Relaxed structures from a DFT study of an As vacancy near the interface of Al2O3 on As-terminated GaAs(001)

They can include metastable forms and reference structures, such as a clean host or a free molecule. Learned potentials proposed many of the starting structures, and made any amorphous part.

A periodic cell (Al56As55Ga48H4O78, charge +2, net moment 1 μB), relaxed in HSE06:
241
Lattice="11.3358 0 0 0 11.3358 0 -0.0883 -0.3394 31.3893" pbc="T T T"
As 9.617 3.463 0.031
As 3.611 3.499 0.274
As 1.096 6.495 0.258
As 7.558 7.342 0.296
As 0.866 0.409 0.376
H 0.038 5.447 0.557
As 10.342 10.043 0.556
As 4.867 10.168 0.741
As 6.569 0.589 0.909
Ga 8.594 5.304 1.365
Ga 11.179 2.543 1.602
Ga 5.395 2.689 1.732
Ga 2.718 5.283 1.673
Ga 0.05 8.08 1.781
Ga 5.913 8.193 1.867
Ga 2.768 11.036 1.869
Ga 8.589 10.958 2.07
As 7.091 3.993 2.972
As 4.252 6.754 3.026
As 1.333 3.867 3.139
As 9.855 6.696 3.097
As 1.456 9.496 3.224
As 4.143 1.181 3.264
As 9.958 1.182 3.277
As 7.159 9.557 3.44
Ga 8.429 2.597 4.541
Ga 5.67 5.345 4.462
Ga 11.289 5.318 4.529
Ga 2.891 8.093 4.586
Ga 0.027 10.988 4.597
Ga 5.623 11.063 4.634
Ga 2.735 2.563 4.658
Ga 8.573 8.06 4.689
As 7.073 1.146 6
As 9.873 3.949 6.001
As 4.253 3.971 5.974
As 1.42 6.705 5.973
As 7.05 6.701 6.017
As 4.235 9.586 6.011
As 9.967 9.564 6.029
As 1.397 1.072 6.053
Ga 11.294 2.509 7.397
Ga 5.65 2.552 7.402
Ga 2.841 5.347 7.415
Ga 8.473 5.324 7.44
Ga 0.052 8.146 7.405
Ga 5.677 8.187 7.396
Ga 2.838 11.006 7.443
Ga 8.51 11.018 7.372
As 4.264 1.115 8.837
As 9.893 1.1 8.832
As 1.408 3.913 8.814
As 4.268 6.777 8.832
As 9.927 6.756 8.818
As 7.099 9.608 8.811
As 7.066 3.923 8.871
As 1.429 9.565 8.852
Ga 2.832 2.525 10.239
Ga 11.295 5.295 10.214
Ga 8.496 8.159 10.204
Ga -0.005 11.009 10.198
Ga 5.715 11.053 10.226
Ga 8.482 2.504 10.265
Ga 5.685 5.383 10.258
Ga 2.885 8.193 10.25
As 1.416 1.062 11.62
As 1.448 6.676 11.619
As 4.316 9.632 11.646
As 7.112 1.097 11.727
As 9.879 3.938 11.697
As 4.256 3.979 11.655
As 7.149 6.766 11.706
As 9.838 9.626 11.65
Ga 0.24 8.398 12.726
Ga 11.266 2.417 12.992
Ga 5.734 8.221 13.042
Ga 2.92 11.077 13.031
Ga 5.732 2.634 13.053
Ga 2.873 5.362 13.132
Ga 8.56 5.393 13.218
Ga 8.513 11.031 13.198
As 1.415 3.77 14.348
As 4.272 1.264 14.418
As 1.462 9.612 14.382
As 4.326 6.859 14.476
As 9.938 1.102 14.58
As 7.07 3.986 14.641
As 7.026 9.627 14.613
Ga 2.861 8.25 15.847
Ga 5.615 -0.107 15.876
Ga 0.09 10.982 15.88
Ga 2.816 2.507 15.965
Ga 8.467 2.479 16.016
Ga 5.485 5.34 15.998
Ga 0.12 4.78 16.076
Ga 8.275 8.553 16.416
As 1.98 6.134 16.993
As 10.497 9.057 17.037
As 3.701 10.24 17.148
As 1.861 0.621 17.358
As 3.71 4.384 17.422
As 7.027 1.088 17.485
As 10.014 3.615 17.511
As 6.99 6.736 17.554
H 5.989 2.197 17.675
H 1.514 6.419 18.395
Al 8.662 5.274 18.64
Al 10.124 9.804 19.306
Al 4.261 10.273 19.527
O 9.687 6.151 19.742
Al 6.351 7.424 19.803
O 8.523 10.262 19.772
O 5.028 8.722 20.032
O 5.364 0.288 20.082
O 8.167 4.331 20.147
O 10.888 8.336 20.097
O 2.618 10.323 20.207
O 0.144 10.668 20.197
Al 7.348 0.062 20.315
O 2.731 1.994 20.264
O 2.201 7.497 20.274
Al 1.487 0.583 20.419
O 5.46 3.251 20.433
Al 1.189 9.114 20.423
O 5.102 6.269 20.516
O 8.234 1.591 20.578
Al 4.449 1.778 20.59
O 0.253 1.972 20.596
O 0.325 4.647 20.638
Al 7.229 3.057 20.825
O 2.812 4.696 20.838
Al 1.513 5.922 20.848
Al 3.901 7.562 20.759
O 7.702 7.832 20.855
Al 1.513 3.272 20.97
Al 9.858 4.773 20.964
Al 9.568 7.453 20.978
Al 4.565 4.69 21.169
Al 9.983 1.647 21.279
O 9.668 3.257 22.063
O 7.282 10.802 22.092
O 9.678 6.058 22.215
O 9.554 8.887 22.225
O 1.039 9.107 22.201
Al 7.805 9.087 22.151
O 1.761 0.632 22.282
O 10.171 0.363 22.447
O 4.393 1.675 22.352
O 3.704 7.72 22.49
Al 10.877 10.077 22.487
O 6.992 2.887 22.597
O 1.267 6.378 22.555
O 1.437 3.438 22.907
O 4.822 4.495 22.879
Al 3.383 0.378 23.03
O 4.153 10.243 22.954
Al 2.009 7.922 23.058
O 6.587 8.465 23.303
Al 8.552 3.043 23.421
Al 4.847 8.787 23.372
Al 5.429 2.601 23.45
Al 1.313 1.785 23.589
Al 7.51 0.199 23.736
Al 1.268 5.051 23.742
Al 9.492 5.916 23.951
O 8.641 1.507 24.196
O 6.015 0.902 24.348
O 11.163 10.319 24.255
O 8.449 4.479 24.382
O 2.712 1.111 24.502
O 8.716 7.383 24.493
Al 10.024 0.391 24.618
O -0.056 1.771 24.645
Al 4.559 5.017 24.621
O 2.729 5.583 24.607
O 8.62 10.372 24.564
O 11.058 5.35 24.682
O 2 8.474 24.712
Al 6.638 7.632 24.95
O 4.943 3.287 24.966
O 4.843 8.206 25.028
O 6.239 5.899 25.067
Al 9.067 8.858 25.399
Al 0.734 9.502 25.466
Al 7.462 4.851 25.86
Al 3.408 9.011 25.883
O 4.226 10.588 25.934
Al 5.596 0.349 25.994
Al 2.845 0.536 26.193
O 7.526 8.495 26.322
O 10.681 8.734 26.342
Al -0.034 1.961 26.439
Al 2.707 6.011 26.405
O 1.911 10.316 26.427
O 10.272 0.488 26.524
O 4.112 5.001 26.493
Al 10.792 5.102 26.529
O 8.948 5.588 26.614
Al 4.709 3.356 26.744
O 4.442 1.493 26.84
O 1.697 1.847 26.828
O 6.969 0.041 26.928
O 10.585 3.442 26.984
O 6.523 3.8 26.984
O 1.115 5.589 26.977
O 3.118 7.66 27.006
Al 7.682 8.367 28.049
Al 11.078 8.648 28.166
Al 10.305 0.279 28.301
O 3.74 3.123 28.429
Al 8.798 5.618 28.395
O 7.39 6.698 28.507
Al 6.916 0.109 28.644
Al 1.724 2.339 28.573
O 10.524 5.49 28.635
O 11.192 1.739 28.704
O 1.012 7.591 28.719
O 9.37 8.573 28.667
O 0.174 10.31 28.68
Al 4.428 1.366 28.75
Al 6.784 3.541 28.756
Al 2.934 7.679 28.798
O 8.451 3.992 28.891
Al 1.026 5.71 28.913
O 5.117 -0.271 28.983
O 6.211 1.898 28.999
O 8.774 -0.021 29.124
O 2.648 0.865 29.072
Al 10.53 3.506 29.056
O 1.043 3.866 29.144
O 2.889 5.867 29.086
O 4.817 7.76 29.319
O 7.07 9.515 29.252
O 5.64 4.831 29.425
O 2.926 9.402 29.399
Al 3.882 4.46 29.641
Al 1.738 10.722 29.561
Al 4.749 9.522 29.746
Al 6.081 6.541 29.766
Al 8.759 9.706 29.999
H 6.846 0.425 30.842

A periodic cell (Al56As55Ga48H4O78, charge +1), relaxed in HSE06:
241
Lattice="11.3358 0 0 0 11.3358 0 -0.0883 -0.3394 31.3893" pbc="T T T"
As 9.625 3.446 0.034
As 3.627 3.494 0.271
As 1.108 6.483 0.27
As 7.552 7.306 0.313
As 0.87 0.38 0.39
H 0.047 5.43 0.543
As 10.34 10.015 0.559
As 4.868 10.138 0.746
As 6.567 0.563 0.924
Ga 8.586 5.266 1.387
Ga 11.174 2.512 1.617
Ga 2.715 5.253 1.694
Ga 5.39 2.661 1.755
Ga 0.049 8.041 1.81
Ga 5.908 8.155 1.883
Ga 2.768 10.998 1.89
Ga 8.586 10.924 2.087
As 7.092 3.95 3.004
As 9.853 6.649 3.126
As 4.251 6.715 3.055
As 1.334 3.826 3.16
As 4.142 1.142 3.289
As 9.959 1.145 3.297
As 1.456 9.459 3.252
As 7.156 9.517 3.458
Ga 5.67 5.303 4.498
Ga 8.429 2.549 4.581
Ga 11.288 5.264 4.57
Ga 2.889 8.048 4.626
Ga 0.023 10.948 4.633
Ga 2.728 2.516 4.691
Ga 8.569 8.02 4.719
Ga 5.621 11.016 4.671
As 7.078 1.091 6.04
As 4.25 3.923 6.005
As 1.413 6.658 6.011
As 1.397 1.021 6.094
As 9.884 3.879 6.052
As 7.056 6.652 6.053
As 4.24 9.532 6.057
As 9.967 9.518 6.062
Ga 5.643 2.495 7.436
Ga 8.513 10.96 7.43
Ga 11.287 2.421 7.48
Ga 2.83 5.289 7.457
Ga 8.491 5.278 7.478
Ga 0.052 8.104 7.46
Ga 5.685 8.128 7.456
Ga 2.826 10.941 7.497
As 4.265 1.05 8.87
As 9.922 0.965 8.934
As 1.4 3.853 8.865
As 7.08 3.864 8.887
As 4.238 6.737 8.87
As 9.928 6.712 8.87
As 1.421 9.513 8.923
As 7.121 9.543 8.877
Ga 5.657 5.314 10.244
Ga 2.816 2.438 10.28
Ga 8.48 2.409 10.277
Ga 0.02 5.311 10.276
Ga 2.849 8.13 10.343
Ga 8.574 8.158 10.309
Ga 5.716 10.988 10.274
Ga -0.027 10.83 10.406
As 4.28 3.887 11.643
As 1.405 1.004 11.701
As 9.913 3.859 11.681
As 1.444 6.667 11.726
As 7.07 6.778 11.695
As 4.303 9.593 11.695
As 7.141 1.005 11.767
As 9.968 9.342 11.94
Ga 8.195 5.036 12.904
Ga -0.013 2.427 13.094
Ga 5.68 2.5 13.058
Ga 2.879 5.245 13.101
Ga 5.67 8.188 13.149
Ga 2.873 10.976 13.119
Ga 8.566 10.914 13.22
Ga 0.038 7.73 13.46
As 1.365 3.87 14.445
As 1.458 9.48 14.447
As 4.188 1.251 14.475
As 4.223 6.83 14.504
As 9.969 1.048 14.598
As 6.968 3.916 14.66
As 6.992 9.644 14.659
Ga 0.178 5.82 15.417
Ga 5.598 -0.061 15.926
Ga 0.151 10.931 15.894
Ga 8.514 2.474 15.959
Ga 2.755 2.586 16.028
Ga 5.362 5.335 16.008
Ga 2.751 8.123 16.035
Ga 8.226 8.615 16.486
As 9.909 4.311 16.843
As 10.457 9.08 17.091
As 3.716 10.241 17.177
As 1.87 0.615 17.399
As 1.793 6.231 17.358
As 7.084 1.154 17.498
As 3.603 4.455 17.46
H 10.981 3.599 17.639
As 6.905 6.791 17.558
H 6.069 2.28 17.698
Al 8.629 5.39 18.607
Al 10.123 9.819 19.344
Al 4.272 10.311 19.527
O 9.669 6.198 19.739
Al 6.362 7.476 19.812
O 8.516 10.269 19.817
O 8.251 4.285 20.031
O 5.386 0.331 20.081
O 10.923 8.346 20.107
O 5.058 8.777 20.076
O 2.62 10.373 20.209
Al 7.346 0.095 20.32
O 2.74 2.031 20.251
O 2.249 7.574 20.255
O 0.114 10.681 20.318
Al 1.497 0.612 20.379
O 5.482 3.291 20.408
Al 1.225 9.131 20.427
O 0.249 2 20.549
O 5.123 6.306 20.517
O 8.258 1.61 20.579
Al 4.461 1.822 20.561
O 0.316 4.657 20.564
Al 1.509 5.966 20.644
Al 7.254 3.084 20.779
O 2.81 4.728 20.785
Al 3.927 7.599 20.762
Al 1.523 3.311 20.926
Al 9.872 4.804 20.929
O 7.719 7.856 20.869
Al 9.587 7.488 20.985
Al 4.558 4.723 21.127
Al 9.996 1.685 21.277
O 9.678 3.299 22.049
Al 7.829 9.138 22.136
O 7.285 10.847 22.099
O 9.679 6.077 22.196
O 9.58 8.94 22.21
O 1.078 9.124 22.202
O 1.764 0.666 22.257
O 4.404 1.709 22.326
O 1.279 6.384 22.433
Al 10.93 10.141 22.409
O 10.178 0.425 22.473
O 3.734 7.735 22.495
O 7.004 2.942 22.56
O 4.813 4.519 22.846
O 1.442 3.463 22.855
Al 3.389 0.411 22.998
Al 2.022 7.901 23.021
O 4.164 10.279 22.953
O 6.608 8.511 23.299
Al 5.436 2.647 23.414
Al 8.555 3.08 23.401
Al 4.863 8.822 23.358
Al 1.327 1.821 23.556
Al 1.271 5.089 23.644
Al 7.516 0.237 23.738
Al 9.5 5.945 23.927
O 8.642 1.552 24.191
O 11.185 10.352 24.208
O 6.021 0.943 24.338
O 8.456 4.513 24.371
Al 10.046 0.425 24.549
O 2.724 1.147 24.476
O 8.732 7.41 24.477
O -0.04 1.815 24.614
Al 4.555 5.048 24.584
O 11.075 5.377 24.634
O 2.716 5.624 24.551
O 8.632 10.41 24.551
O 2.006 8.461 24.686
O 4.962 3.325 24.94
Al 6.647 7.668 24.935
O 4.856 8.241 25.017
O 6.245 5.932 25.051
Al 9.082 8.893 25.373
Al 0.745 9.516 25.409
Al 7.468 4.885 25.846
Al 3.409 9.036 25.858
O 4.233 10.615 25.925
Al 5.6 0.38 25.977
Al 2.851 0.555 26.161
Al 2.688 6.049 26.348
O 7.546 8.519 26.31
O 10.697 8.764 26.31
Al -0.021 1.987 26.399
O 1.92 10.329 26.379
O 10.293 0.519 26.494
O 4.085 5.024 26.45
Al 10.805 5.114 26.475
O 8.97 5.607 26.607
Al 4.709 3.389 26.719
O 4.448 1.524 26.822
O 1.705 1.859 26.812
O 6.968 0.064 26.917
O 10.607 3.465 26.96
O 6.522 3.839 26.971
O 1.107 5.625 26.957
O 3.121 7.681 26.985
Al 7.706 8.386 28.036
Al 11.101 8.677 28.131
Al 10.323 0.311 28.267
O 3.748 3.147 28.415
Al 8.817 5.628 28.389
O 7.413 6.718 28.505
Al 6.926 0.127 28.633
Al 1.73 2.354 28.556
O 9.397 8.598 28.644
Al 4.437 1.387 28.734
O 11.204 1.766 28.702
Al 6.787 3.563 28.741
O 10.533 5.493 28.668
O 1.019 7.611 28.705
O 0.19 10.339 28.658
Al 2.944 7.693 28.777
O 8.456 4.004 28.88
Al 1.032 5.73 28.899
O 5.128 -0.253 28.984
O 6.22 1.917 28.986
O 8.795 0.011 29.099
O 2.656 0.883 29.063
Al 10.549 3.529 29.064
O 1.065 3.886 29.131
O 2.895 5.889 29.089
O 7.104 9.538 29.241
O 4.833 7.782 29.3
O 5.642 4.851 29.409
O 2.932 9.419 29.384
Al 3.885 4.476 29.637
Al 1.745 10.741 29.559
Al 4.747 9.539 29.743
Al 6.093 6.557 29.758
Al 8.796 9.743 29.97
H 6.854 0.395 30.857

A periodic cell (Al56As55Ga48H4O78, net moment 1 μB), relaxed in HSE06:
241
Lattice="11.3358 0 0 0 11.3358 0 -0.0883 -0.3394 31.3893" pbc="T T T"
As 9.576 3.418 0.18
As 3.626 3.514 0.274
As 1.132 6.515 0.3
As 7.531 7.304 0.334
As 0.859 0.385 0.403
H 0.066 5.461 0.55
As 10.324 10.021 0.56
As 4.856 10.14 0.745
As 6.554 0.567 0.933
Ga 8.553 5.292 1.468
Ga 11.181 2.496 1.71
Ga 2.718 5.259 1.721
Ga 5.376 2.669 1.77
Ga 0.04 8.047 1.84
Ga 5.889 8.157 1.902
Ga 2.758 10.999 1.907
Ga 8.573 10.922 2.099
As 7.071 3.945 3.049
As 4.243 6.716 3.09
As 1.343 3.833 3.199
As 9.847 6.661 3.167
As 4.134 1.143 3.306
As 9.942 1.121 3.345
As 1.446 9.464 3.277
As 7.143 9.517 3.475
Ga 5.656 5.302 4.545
Ga 8.418 2.544 4.625
Ga 11.279 5.261 4.611
Ga 2.727 2.508 4.73
Ga 2.873 8.047 4.66
Ga 0.013 10.932 4.681
Ga 5.611 11.014 4.699
Ga 8.55 8.026 4.757
As 4.241 3.918 6.044
As 1.401 6.655 6.047
As 1.389 1.013 6.126
As 7.066 1.084 6.075
As 9.875 3.873 6.088
As 7.045 6.65 6.091
As 4.23 9.529 6.083
As 9.953 9.508 6.105
Ga 11.279 2.408 7.523
Ga 5.639 2.493 7.482
Ga 2.821 5.285 7.501
Ga 8.483 5.276 7.524
Ga 0.027 8.084 7.51
Ga 5.667 8.122 7.5
Ga 2.816 10.932 7.534
Ga 8.504 10.957 7.478
As 4.257 1.04 8.902
As 1.392 3.841 8.896
As 7.074 3.859 8.927
As 4.229 6.724 8.914
As 9.913 6.697 8.926
As 7.111 9.533 8.909
As 9.907 0.964 8.979
As 1.406 9.501 8.951
Ga 2.809 2.426 10.318
Ga 8.487 2.434 10.342
Ga -0.012 5.254 10.332
Ga 5.676 5.32 10.306
Ga 5.707 10.977 10.311
Ga 2.826 8.115 10.38
Ga 8.521 8.127 10.372
Ga 11.296 10.815 10.444
As 1.4 0.986 11.735
As 4.276 3.877 11.669
As 4.284 9.579 11.72
As 7.133 1.001 11.79
As 9.861 3.888 11.757
As 1.418 6.639 11.754
As 7.091 6.713 11.768
As 9.955 9.319 11.969
Ga -0.035 2.438 13.085
Ga 5.708 2.526 13.091
Ga 2.873 5.234 13.125
Ga 5.666 8.15 13.137
Ga 8.561 10.906 13.234
Ga 2.869 10.959 13.162
Ga 8.556 5.39 13.277
Ga 0.002 7.668 13.506
As 4.203 1.245 14.485
As 1.366 3.846 14.465
As 4.222 6.803 14.535
As 1.453 9.436 14.467
As 9.964 1.044 14.609
As 7.009 3.936 14.63
As 6.974 9.625 14.651
Ga 0.171 5.778 15.459
Ga 5.593 -0.091 15.932
Ga 0.141 10.91 15.886
Ga 8.475 2.464 15.953
Ga 2.762 2.559 16.036
Ga 5.376 5.253 15.982
Ga 2.74 8.074 16.075
Ga 8.217 8.573 16.447
As 9.904 4.27 16.854
As 10.439 9.058 17.073
As 3.705 10.216 17.175
As 1.861 0.589 17.402
As 1.823 6.154 17.428
As 7.086 1.109 17.519
As 3.643 4.397 17.483
As 6.89 6.769 17.531
H 6.065 2.224 17.747
H 10.958 3.567 17.684
Al 8.625 5.393 18.579
Al 10.136 9.819 19.315
Al 4.286 10.321 19.508
O 9.685 6.204 19.693
Al 6.373 7.479 19.772
O 8.542 10.272 19.832
O 8.259 4.299 20.02
O 5.384 0.345 20.066
O 10.944 8.35 20.087
O 5.085 8.793 20.062
O 2.751 2.047 20.224
O 2.284 7.616 20.216
O 2.641 10.388 20.199
Al 7.357 0.116 20.262
Al 1.515 0.619 20.335
O 0.129 10.683 20.288
O 5.496 3.304 20.401
Al 1.249 9.147 20.397
Al 4.47 1.838 20.536
O 0.26 2.001 20.539
O 0.324 4.656 20.52
Al 1.525 5.981 20.485
O 5.135 6.317 20.497
O 8.267 1.626 20.571
O 2.822 4.737 20.736
Al 3.95 7.617 20.739
Al 7.266 3.1 20.772
O 7.727 7.858 20.83
Al 1.536 3.325 20.883
Al 9.886 4.809 20.886
Al 9.592 7.493 20.938
Al 4.562 4.738 21.102
Al 10.005 1.689 21.262
O 9.694 3.31 22.033
O 9.671 6.085 22.144
Al 7.833 9.157 22.078
O 7.279 10.862 22.065
O 1.801 0.662 22.219
O 9.58 8.929 22.181
O 1.095 9.135 22.172
O 4.42 1.728 22.306
O 1.311 6.393 22.336
O 10.175 0.402 22.436
Al 10.932 10.122 22.362
O 3.755 7.744 22.473
O 7.017 2.979 22.556
O 1.468 3.472 22.81
O 4.808 4.538 22.83
Al 3.42 0.417 22.971
Al 2.034 7.898 22.97
O 4.194 10.287 22.953
O 6.631 8.517 23.271
Al 4.886 8.822 23.335
Al 5.444 2.673 23.396
Al 8.574 3.101 23.389
Al 1.366 1.826 23.491
Al 1.298 5.114 23.55
Al 7.51 0.248 23.702
Al 9.505 5.975 23.864
O 8.652 1.556 24.148
O 11.159 10.306 24.17
O 6.024 0.96 24.32
O 2.746 1.162 24.448
O 8.492 4.537 24.367
Al 10.046 0.405 24.475
O -0.014 1.751 24.511
O 11.102 5.439 24.532
O 2.706 5.633 24.524
O 8.741 7.417 24.468
O 8.621 10.42 24.527
Al 4.561 5.066 24.572
O 2.014 8.451 24.645
O 4.981 3.346 24.93
Al 6.672 7.677 24.915
O 6.271 5.942 25.05
O 4.873 8.242 24.997
Al 9.095 8.911 25.352
Al 0.749 9.502 25.367
Al 3.413 9.035 25.822
Al 7.509 4.909 25.851
O 4.236 10.617 25.911
Al 5.597 0.392 25.955
Al 2.85 0.554 26.132
Al -0.012 1.986 26.269
Al 10.826 5.09 26.319
Al 2.659 6.054 26.324
O 7.565 8.522 26.302
O 10.706 8.777 26.296
O 1.92 10.325 26.331
O 4.069 5.039 26.426
O 10.307 0.534 26.462
O 9.03 5.617 26.633
Al 4.72 3.41 26.709
O 10.633 3.463 26.701
O 4.439 1.533 26.798
O 1.677 1.827 26.804
O 6.958 0.076 26.902
O 1.062 5.646 26.949
O 6.54 3.869 26.968
O 3.103 7.687 26.959
Al 7.73 8.381 28.031
Al 11.11 8.722 28.11
Al 10.312 0.377 28.239
O 3.785 3.17 28.392
Al 8.858 5.593 28.415
Al 1.643 2.341 28.54
O 7.453 6.712 28.517
Al 6.916 0.14 28.617
O 9.414 8.629 28.635
O 0.188 10.393 28.641
Al 4.422 1.407 28.713
O 11.138 1.848 28.748
Al 6.782 3.572 28.741
O 1.003 7.626 28.692
Al 2.933 7.703 28.755
O 8.451 3.985 28.928
O 10.529 5.431 28.872
Al 1.012 5.735 28.89
O 5.114 -0.24 28.976
O 6.213 1.923 28.972
O 8.79 0.044 29.076
O 2.632 0.913 29.061
O 2.878 5.9 29.062
O 1.088 3.888 29.185
O 7.116 9.549 29.223
O 4.833 7.792 29.284
Al 10.563 3.565 29.373
O 5.637 4.869 29.403
O 2.92 9.431 29.369
Al 3.875 4.487 29.621
Al 1.739 10.761 29.564
Al 4.735 9.549 29.734
Al 6.103 6.567 29.751
Al 8.807 9.781 29.945
H 6.844 0.394 30.865

A periodic cell (Al56As55Ga48H4O78, net moment 1 μB), relaxed in HSE06:
241
Lattice="11.3358 0 0 0 11.3358 0 -0.0883 -0.3394 31.3893" pbc="T T T"
As 9.575 3.418 0.181
As 3.626 3.518 0.271
As 1.135 6.518 0.3
As 7.534 7.303 0.34
As 0.859 0.383 0.403
H 0.068 5.462 0.543
As 10.322 10.02 0.56
As 4.854 10.138 0.743
As 6.551 0.566 0.933
Ga 8.549 5.289 1.466
Ga 11.177 2.492 1.709
Ga 2.715 5.258 1.72
Ga 5.371 2.666 1.767
Ga 0.036 8.045 1.837
Ga 5.885 8.154 1.899
Ga 2.754 10.994 1.905
Ga 8.568 10.919 2.096
As 7.064 3.94 3.048
As 4.237 6.714 3.091
As 1.337 3.832 3.197
As 9.844 6.658 3.165
As 4.127 1.14 3.303
As 9.934 1.117 3.344
As 1.439 9.46 3.277
As 7.136 9.515 3.473
Ga 5.646 5.295 4.541
Ga 8.405 2.537 4.622
Ga 11.274 5.26 4.61
Ga 2.716 2.503 4.724
Ga 2.864 8.041 4.659
Ga 0.002 10.927 4.677
Ga 5.601 11.01 4.696
Ga 8.54 8.018 4.75
As 4.231 3.91 6.041
As 1.375 1.012 6.12
As 7.054 1.077 6.077
As 9.859 3.877 6.08
As 1.399 6.647 6.055
As 7.031 6.647 6.085
As 4.217 9.526 6.081
As 9.942 9.497 6.099
Ga 11.262 2.413 7.506
Ga 5.622 2.485 7.482
Ga 2.82 5.273 7.509
Ga 8.462 5.271 7.519
Ga 0.018 8.079 7.506
Ga 5.65 8.114 7.492
Ga 2.803 10.934 7.526
Ga 8.486 10.937 7.468
As 4.24 1.033 8.905
As 9.886 0.964 8.947
As 1.379 3.828 8.892
As 7.049 3.86 8.928
As 4.234 6.714 8.925
As 9.896 6.691 8.916
As 1.395 9.504 8.942
As 7.086 9.519 8.909
Ga 2.794 2.421 10.325
Ga 8.447 2.402 10.313
Ga 11.305 5.245 10.314
Ga 5.672 5.314 10.343
Ga 5.68 10.961 10.314
Ga 2.815 8.113 10.364
Ga 8.504 8.114 10.362
Ga 11.285 10.845 10.409
As 1.399 0.962 11.743
As 9.87 3.812 11.706
As 4.227 3.893 11.687
As 1.384 6.654 11.727
As 4.276 9.545 11.731
As 7.083 1.006 11.784
As 7.123 6.693 11.82
As 9.905 9.39 11.91
Ga -0.019 2.41 13.109
Ga 5.638 2.51 13.093
Ga 2.804 5.258 13.137
Ga 8.495 5.192 13.236
Ga 5.666 8.139 13.171
Ga 2.842 10.908 13.179
Ga 8.526 10.944 13.238
Ga 11.258 7.783 13.367
As 4.115 1.253 14.486
As 1.231 3.978 14.488
As 4.209 6.776 14.55
As 1.408 9.39 14.509
As 9.926 1.06 14.622
As 6.974 3.851 14.647
As 6.945 9.655 14.655
Ga 10.532 5.54 14.919
Ga 5.554 -0.051 15.934
Ga 0.087 10.915 15.888
Ga 2.65 2.599 16.032
Ga 5.432 5.26 15.984
Ga 8.531 2.539 16.061
Ga 2.766 8.06 16.096
Ga 8.171 8.605 16.468
H 1.066 5.484 16.787
As 10.119 4.127 16.999
As 10.403 9.055 17.068
As 3.675 10.223 17.178
As 1.809 0.594 17.398
As 7.081 1.098 17.523
As 3.814 4.256 17.514
As 6.915 6.757 17.525
As 2.133 6.083 17.682
H 6.075 2.216 17.801
Al 8.696 5.34 18.507
Al 10.148 9.817 19.32
Al 4.289 10.324 19.512
O 9.691 6.206 19.664
Al 6.385 7.471 19.758
O 8.553 10.265 19.839
O 8.276 4.3 20.006
O 5.38 0.347 20.064
O 10.968 8.347 20.075
O 5.1 8.799 20.057
Al 7.365 0.12 20.244
O 2.758 2.043 20.221
O 2.314 7.642 20.246
O 2.644 10.4 20.199
O 0.134 10.684 20.3
Al 1.521 0.623 20.352
O 5.517 3.305 20.411
Al 1.262 9.153 20.411
Al 4.479 1.846 20.534
O 0.348 4.664 20.525
Al 1.567 5.976 20.459
O 5.145 6.32 20.494
O 8.279 1.625 20.564
O 0.274 2 20.554
O 2.852 4.723 20.747
Al 7.289 3.107 20.767
Al 3.978 7.63 20.764
O 7.736 7.856 20.814
Al 1.546 3.327 20.884
Al 9.9 4.811 20.856
Al 9.603 7.484 20.914
Al 4.587 4.737 21.11
Al 10.013 1.691 21.261
O 9.705 3.312 22.025
O 9.685 6.085 22.123
Al 7.846 9.163 22.052
O 7.285 10.867 22.054
O 1.815 0.661 22.227
O 9.591 8.927 22.164
O 1.104 9.14 22.183
O 4.428 1.74 22.307
O 1.342 6.396 22.328
O 10.18 0.403 22.439
Al 10.936 10.122 22.361
O 3.782 7.749 22.493
O 7.033 2.981 22.554
O 1.484 3.472 22.813
O 4.834 4.546 22.837
Al 3.437 0.426 22.976
Al 2.052 7.9 22.967
O 4.209 10.294 22.951
O 6.651 8.522 23.263
Al 4.91 8.836 23.344
Al 5.46 2.682 23.393
Al 8.59 3.106 23.383
Al 1.38 1.83 23.492
Al 1.317 5.119 23.539
Al 7.52 0.252 23.69
Al 9.522 5.98 23.843
O 8.661 1.562 24.147
O 11.16 10.3 24.172
O 6.034 0.961 24.314
O 8.511 4.544 24.361
Al 10.052 0.407 24.466
O 2.759 1.169 24.453
O -0.002 1.748 24.508
O 11.118 5.445 24.519
O 2.721 5.633 24.524
O 8.76 7.419 24.46
O 8.629 10.425 24.522
Al 4.579 5.071 24.575
O 2.032 8.454 24.644
O 5 3.35 24.931
Al 6.698 7.681 24.906
O 6.289 5.948 25.05
O 4.9 8.255 25.004
Al 9.114 8.916 25.34
Al 0.763 9.502 25.363
Al 7.527 4.913 25.845
Al 3.429 9.036 25.821
Al 5.607 0.395 25.949
O 4.244 10.621 25.91
Al 2.859 0.557 26.133
Al -0.004 1.987 26.262
Al 10.839 5.093 26.3
Al 2.67 6.055 26.32
O 7.589 8.524 26.296
O 10.721 8.777 26.294
O 1.929 10.328 26.332
O 4.084 5.044 26.428
O 10.313 0.538 26.462
O 9.047 5.62 26.631
Al 4.736 3.415 26.709
O 10.648 3.467 26.692
O 4.449 1.536 26.797
O 1.681 1.827 26.808
O 6.965 0.077 26.9
O 1.07 5.649 26.946
O 6.558 3.876 26.968
O 3.115 7.688 26.958
Al 7.745 8.384 28.024
Al 11.122 8.725 28.105
Al 10.317 0.381 28.236
O 3.811 3.175 28.392
Al 8.873 5.596 28.411
Al 1.634 2.337 28.544
O 7.468 6.716 28.519
Al 6.923 0.144 28.613
O 9.426 8.634 28.634
O 0.195 10.397 28.641
Al 4.432 1.414 28.71
Al 6.798 3.575 28.739
O 1.013 7.627 28.691
O 11.137 1.851 28.755
Al 2.941 7.704 28.753
O 8.47 3.986 28.925
O 10.538 5.438 28.885
Al 1.021 5.735 28.883
O 5.123 -0.235 28.98
O 6.229 1.925 28.97
O 8.796 0.048 29.076
O 2.638 0.918 29.065
O 2.886 5.901 29.063
O 1.093 3.889 29.184
O 7.125 9.549 29.219
O 4.843 7.794 29.283
Al 10.563 3.572 29.376
O 5.653 4.872 29.405
O 2.929 9.433 29.367
Al 3.89 4.491 29.618
Al 1.747 10.762 29.561
Al 6.116 6.571 29.748
Al 4.743 9.551 29.731
Al 8.816 9.785 29.939
H 6.838 0.396 30.866
